tetragonal SrTiO3, V_O-H_i pair, Cs configuration, almost C2v, q = +1 | PBEsol at r²SCAN's lattice (remark: the perfect host has unstable modes in r2SCAN; the H fills the vacancy) | mean H–Ti distance over 2 neighbors of the defect H atom in a 70-site cell with one k-point: 2.063 angstrom